When ScAu4In (F-43m) is calculated with DFT (r2SCAN), the density is 13.48 g/cm³, the energy above competing phases is 234 meV/atom, the cohesive energy is 3.67 eV/atom and the states at Fermi level is 0.14 per eV per atom.
We ran DFT-LDA on BaIn2Bi (Cmcm) and found that its density is 7.90 g/cm³, its energy above competing phases is 33 meV/atom and its states at Fermi level is 0.44 per eV per atom.